First-principles data

- Ag2GaCrSe4 in C2: r²SCAN+rVV10 net moment 0.38 μB/atom
- Ti24Ge5N21 in P-3m1, no. 164: r²SCAN volume 10.7 Å³/atom
- Bi2Co3Mn3 in P-6m2, no. 187: r²SCAN largest atomic moment 3.92 μB, magnetisation 0.00 T, size of the spin polarisation at Fermi level 0.00 %, lead of parallel spins over the best other order -12 meV per magnetic atom
- Zr6C5 in C2/m, no. 12: r²SCAN shear modulus 147 GPa, Young's modulus 352 GPa